[HSE06 on r²SCAN geometries] amorphous InGaZnO4 generated with a cooling rate of 270 K/ps, O atom (bonded to 2 In and 1 Ga at 1.87 to 2.24 Å), defect-free, quenched sample 2 (remark: such values missed their lab check; a learned potential made the glass): quadrupole coupling C_Q of ¹⁷O = 4.46 MHz